First-principles data

compound & space group & method & result \\
\hline
trigonal Ba$_3$Lu$_2$IrO$_9$ & P-3m1, no. 164 & r2SCAN & distance to the next valence band of its spin 0.00 eV \\
tetragonal ordered In$_{2.5}$Ga$_{0.5}$F$_4$ & I-4, no. 82 & r²SCAN shifted to the HSE06 gap & refractive index at 589 nm (across c) 2.30; refractive index at 589 nm (along c) 2.29 \\